First-principles data

At the r²SCAN on r²SCAN+rVV10 geometries level, a surface O atom (bonded to H, and to N of the adsorbate; accepting an H bond from O, donating an H bond to O; 0.5 Å above the adsorbate-free surface's top heavy atom) beside reacted NH (turned into H2NO (with OH from the slab, on Si)) on (0001) surface of α-quartz (SiO<sub>2</sub>) with 9.7 geminal silanol groups per nm² (at a coverage of 0.70/nm²) (remark: other products may be lower) shows a ground-state Bader charge of O of -0.89 e and a Bader atomic charge q(O) in the core-hole final state, hole charge counted of -0.57 e.